At the TASK level, KLaSiSe4 in P21, No. 4 shows a computed widest gap near the Fermi level of 3.541 eV and a computed gap between filled and empty levels of 3.541 eV.